First-principles data

formula & system & method & remark & standard free energy change ΔG° at 25 °C [kJ mol⁻¹] \\
\hline
aqueous conversion of [In(HSO4)(H2O)5]²⁺ (octahedral, singlet, ligand bound by 1 sulfuryl O, protonated at sulfuryl O) to [In(HSO4)(H2O)6]²⁺ (capped trigonal prismatic, singlet, ligand bound by 1 sulfuryl O, protonated at sulfuryl O) & balanced by liquid water; ligand, in any protonation state: sulfate & ωB97M-V/SMD//B3LYP-D4 with 12 explicit outer waters and a learned potential's vibrations & not checked against measurements; unsure by about 10 kJ/mol & 30.0 \\
aqueous conversion of [Mn(H2O)6]²⁺ (octahedral, sextet) to [Mn(H2O)5]²⁺ (trigonal bipyramidal, sextet) & water in the balanced reaction taken as liquid & PBE0-D3(BJ)/SMD//B3LYP-D4 with no outer waters & not checked against measurements & 15.2 \\
aqueous conversion of [Bi(C2O4)(H2O)6]⁺ (square antiprismatic, singlet, ligand bound by 2 carboxyl O) to [Bi(C2O4)(H2O)5]⁺ (pentagonal bipyramidal, singlet, ligand bound by 2 carboxyl O) & balanced by liquid water; ligand, in any protonation state: oxalate & r²SCAN-D4/SMD//B3LYP-D4 with no outer waters & not checked against measurements & -2.1 \\
the aqueous conversion of [Cu(C2O4)(H2O)4] (octahedral, doublet, ligand bound by 2 carboxyl O) to [Cu(C2O4)(H2O)3] (square pyramidal, doublet, ligand bound by 2 carboxyl O) & balanced by liquid water; ligand, in any protonation state: oxalate & ωB97M-V/SMD//B3LYP-D4 with 12 explicit outer waters and a learned potential's vibrations & not checked against measurements; unsure by about 10 kJ/mol & 3.0 \\
aqueous conversion of [TiOF(OH)3]²⁻ (distorted square pyramidal, singlet) to [TiF(OH)5]²⁻ (octahedral, singlet) & water in the balanced reaction taken as liquid & ωB97M-V/SMD//B3LYP-D4 with no outer waters & not checked against measurements & 22.4 \\
aqueous conversion of [Ni(C3H5O3)(H2O)4]⁺ (octahedral, triplet, ligand bound by 1 alcohol OH and 1 carboxyl O, protonated at coordinated alcohol O) to [Ni(C3H5O3)(H2O)5]⁺ (octahedral, triplet, ligand bound by 1 carboxyl O, protonated at alcohol O) & balanced by liquid water; ligand, in any protonation state: L-lactate & ωB97M-V/SMD//B3LYP-D4 with 12 explicit outer waters and a learned potential's vibrations & not checked against measurements; unsure by about 10 kJ/mol & 21.0 \\
the aqueous conversion of [Cu(H2NSO3)(H2O)3] (roughly tetrahedral, singlet, ligand bound by 1 amide N) to [Cu(H2NSO3)(H2O)] (linear, singlet, ligand bound by 1 amide N) & balanced by liquid water; ligand, in any protonation state: sulfamate & PBE0-D3(BJ)/SMD//B3LYP-D4 with no outer waters & not checked against measurements & -7.1 \\
the aqueous conversion of [Mn(HO2)2(H2O)4] (octahedral, sextet, ligand bound by 2 O, protonated at O ×2) to [Mn(HO2)2(H2O)3] (trigonal bipyramidal, sextet, ligand bound by 2 O, protonated at O ×2) & balanced by liquid water; ligand, in any protonation state: peroxide & LC-ωPBE-D3(BJ)/SMD//B3LYP-D4 with no outer waters & not checked against measurements & -6.4 \\
aqueous conversion of [ZnI(H2O)5]⁺ (octahedral, singlet) to [ZnI(H2O)3]⁺ (tetrahedral, singlet) & water in the balanced reaction taken as liquid & PBE0-D3(BJ)/SMD//B3LYP-D4 with no outer waters & not checked against measurements & -5.3 \\
aqueous conversion of [Co(OH)2(H2O)4]⁺ (octahedral, singlet) to [Co(OH)2(H2O)4]⁺ (octahedral, quintet) & - & ωB97M-V/SMD//B3LYP-D4 with 12 explicit outer waters and a learned potential's vibrations & not checked against measurements; unsure by about 10 kJ/mol & 25.0 \\
aqueous conversion of [Ga(C6H5O7)(H2O)3] (octahedral, singlet, ligand bound by 1 alcohol O and 2 carboxyl O, protonated at carboxyl O) to [Ga(C6H6O7)(OH)(H2O)] (trigonal bipyramidal, singlet, ligand bound by 1 alcohol OH and 2 carboxyl O, protonated at carboxyl O and coordinated alcohol O) & balanced by liquid water; ligand, in any protonation state: citrate & r²SCAN-D4/SMD//B3LYP-D4 with no outer waters & not checked against measurements & 27.2 \\
aqueous conversion of [Ni(H2PO4)2(H2O)4] (octahedral, triplet, ligand bound by 2 phosphoryl O, protonated at phosphoryl O ×4) to [Ni(H2PO4)2(H2O)3] (octahedral, triplet, ligand bound by 3 phosphoryl O, protonated at phosphoryl O ×4) & balanced by liquid water; ligand, in any protonation state: phosphate & ωB97M-V/SMD//B3LYP-D4 with no outer waters & not checked against measurements & 18.0 \\
the aqueous conversion of [TiO(C2H4NO2)(OH)3(H2O)]²⁻ (distorted octahedral, singlet, ligand bound by 1 amine N) to [TiO(C2H4NO2)(OH)3]²⁻ (octahedral, singlet, ligand bound by 1 amine N and 1 carboxyl O) & balanced by liquid water; ligand, in any protonation state: glycinate & r²SCAN-D4/SMD//B3LYP-D4 with no outer waters & not checked against measurements & -15.5 \\
aqueous conversion of [Zn(C3H2O4)(H2O)4] (octahedral, singlet, ligand bound by 2 carboxyl O) to [Zn(C3H2O4)(H2O)5] (octahedral, singlet, ligand bound by 1 carboxyl O) & balanced by liquid water; ligand, in any protonation state: malonate & r²SCAN-D4/SMD//B3LYP-D4 with no outer waters & not checked against measurements & 21.6 \\
the aqueous conversion of [Zn(C7H6N2)(OH)(H2O)2]⁺ (tetrahedral, singlet, ligand bound by 1 ring N, protonated at ring N) to [Zn(C7H6N2)(OH)(H2O)4]⁺ (octahedral, singlet, ligand bound by 1 ring N, protonated at ring N) & balanced by liquid water; ligand, in any protonation state: benzimidazole & ωB97M-V/SMD//B3LYP-D4 with 12 explicit outer waters and a learned potential's vibrations & not checked against measurements; unsure by about 10 kJ/mol & 8.0 \\
the aqueous conversion of [Fe(NH3)4(H2O)2]²⁺ (octahedral, quintet) to [Fe(NH3)4(H2O)]²⁺ (trigonal bipyramidal, quintet) & balanced by liquid water & ωB97M-V/SMD//B3LYP-D4 with no outer waters & not checked against measurements; a species may have a lower form & 9.5 \\
aqueous conversion of [Cu(C2H4N4)(OH)] (linear, singlet, ligand bound by 1 ring N, protonated at ring N) to [Cu(C2H3N4)(H2O)] (linear, singlet, ligand bound by 1 ring N) & balanced by liquid water; ligand, in any protonation state: 3-amino-1,2,4-triazole & r²SCAN-D4/SMD//B3LYP-D4 with no outer waters & not checked against measurements & 20.7 \\
aqueous conversion of [TiO(OH)4]²⁻ (distorted square pyramidal, singlet) to [Ti(OH)6]²⁻ (octahedral, singlet) & water in the balanced reaction taken as liquid & ωB97M-V/SMD//B3LYP-D4 with no outer waters & not checked against measurements & 21.9 \\
aqueous conversion of [MoO(NH3)(OH)3(H2O)] (distorted octahedral, doublet) to [MoO(NH3)(OH)3] (trigonal bipyramidal, doublet) & water in the balanced reaction taken as liquid & ωB97M-V/SMD//B3LYP-D4 with no outer waters & not checked against measurements & -4.8 \\
aqueous conversion of [Cu(C3H6NO2)(H2O)] (distorted T-shaped, singlet, ligand bound by 1 amine N and 1 carboxyl O) to [Cu(C3H6NO2)(H2O)2] (T-shaped, singlet, ligand bound by 1 amine N) & balanced by liquid water; ligand, in any protonation state: L-alaninate & ωB97M-V/SMD//B3LYP-D4 with no outer waters & not checked against measurements & 17.0 \\
aqueous conversion of [Zn(H3SiO4)(H2O)5]⁺ (octahedral, singlet, ligand bound by 1 O, protonated at O ×3) to [Zn(H3SiO4)(H2O)4]⁺ (trigonal bipyramidal, singlet, ligand bound by 1 O, protonated at O ×3) & balanced by liquid water; ligand, in any protonation state: silicate & PBE0-D3(BJ)/SMD//B3LYP-D4 with no outer waters & not checked against measurements & 2.8 \\
aqueous conversion of [WO2(C2H5O2)(OH)(H2O)] (distorted octahedral, singlet, ligand bound by 1 alcohol O and 1 alcohol OH, protonated at coordinated alcohol O) to [WO(C2H4O2)(OH)2(H2O)] (octahedral, singlet, ligand bound by 2 alcohol O) & balanced by liquid water; ligand, in any protonation state: ethylene glycol & ωB97M-V/SMD//B3LYP-D4 with no outer waters & not checked against measurements & 7.1 \\
aqueous conversion of [MoF(OH)4(H2O)]⁻ (distorted octahedral, triplet) to [MoF(OH)4]⁻ (trigonal bipyramidal, triplet) & water in the balanced reaction taken as liquid & PBE0-D3(BJ)/SMD//B3LYP-D4 with no outer waters & not checked against measurements & -18.4 \\
the aqueous conversion of [NbO(C3H2O4)(OH)2(H2O)]⁻ (distorted octahedral, singlet, ligand bound by 2 carboxyl O) to [NbO(C3H2O4)(OH)2]⁻ (square pyramidal, singlet, ligand bound by 2 carboxyl O) & balanced by liquid water; ligand, in any protonation state: malonate & ωB97M-V/SMD//B3LYP-D4 with no outer waters & not checked against measurements & 7.1 \\
aqueous conversion of [Zn(C3H6NO2)(H2O)4]⁺ (octahedral, singlet, ligand bound by 1 amine N and 1 carboxyl O) to [Zn(C3H6NO2)(H2O)3]⁺ (trigonal bipyramidal, singlet, ligand bound by 1 amine N and 1 carboxyl O) & balanced by liquid water; ligand, in any protonation state: β-alaninate & ωB97M-V/SMD//B3LYP-D4 with no outer waters & not checked against measurements & 7.3 \\
aqueous conversion of [Co(C2H4O7P2)(H2O)3]⁻ (octahedral, quintet, ligand bound by 1 alcohol O and 2 phosphoryl O, protonated at phosphoryl O) to [Co(C2H5O7P2)(OH)(H2O)3]⁻ (octahedral, singlet, ligand bound by 2 phosphoryl O, protonated at alcohol O and phosphoryl O) & balanced by liquid water; ligand, in any protonation state: 1-hydroxyethane-1,1-diphosphonate & PBE0-D3(BJ)/SMD//B3LYP-D4 with no outer waters & not checked against measurements; a ligand is largely a radical, so the oxidation state is only formal & 59.6 \\
the aqueous conversion of [Ta(O2)2(OH)(H2O)3] (distorted dodecahedral, singlet, ligand bound by 4 O) to [Ta(O2)2(OH)(H2O)2] (pentagonal bipyramidal, singlet, ligand bound by 4 O) & balanced by liquid water; ligand, in any protonation state: peroxide & ωB97M-V/SMD//B3LYP-D4 with no outer waters & not checked against measurements & -0.4 \\
the aqueous conversion of [SnF2(H2O)4]²⁺ (octahedral, singlet) to [SnF2(H2O)5]²⁺ (pentagonal bipyramidal, singlet) & balanced by liquid water & r²SCAN-D4/SMD//B3LYP-D4 with no outer waters & not checked against measurements & 6.6 \\
reaction [TiF(OH)₃(H₂O)₂] (octahedral, singlet) → [TiF(OH)₃(H₂O)] (trigonal bipyramidal, singlet) in water & water in the balanced reaction taken as liquid & ωB97M-V/SMD//B3LYP-D4 with 12 explicit outer waters and a learned potential's vibrations & not checked against measurements; unsure by about 10 kJ/mol & 1.0 \\
aqueous conversion of [Cu(CH5N)(H2O)3]⁺ (roughly seesaw, singlet, ligand bound by 1 amine N) to [Cu(CH5N)(H2O)2]⁺ (T-shaped, singlet, ligand bound by 1 amine N) & balanced by liquid water; ligand, in any protonation state: methylamine & LC-ωPBE-D3(BJ)/SMD//B3LYP-D4 with no outer waters & not checked against measurements & -11.6 \\
the aqueous conversion of [Ni(C6H12NO4)(H2O)2]⁺ (octahedral, triplet, ligand bound by 2 alcohol OH, 1 amine N and 1 carboxyl O, protonated at coordinated alcohol O ×2) to [Ni(C6H12NO4)(H2O)3]⁺ (octahedral, triplet, ligand bound by 1 alcohol OH, 1 amine N and 1 carboxyl O, protonated at alcohol O and coordinated alcohol O) & balanced by liquid water; ligand, in any protonation state: bicinate & ωB97M-V/SMD//B3LYP-D4 with 12 explicit outer waters and a learned potential's vibrations & not checked against measurements; unsure by about 10 kJ/mol & 7.0 \\
the aqueous conversion of [In(NCS)(H2O)5]²⁺ (octahedral, singlet, ligand bound by 1 N) to [In(NCS)(H2O)6]²⁺ (pentagonal bipyramidal, singlet, ligand bound by 1 N) & balanced by liquid water; ligand, in any protonation state: thiocyanate & ωB97M-V/SMD//B3LYP-D4 with no outer waters & not checked against measurements & 19.1 \\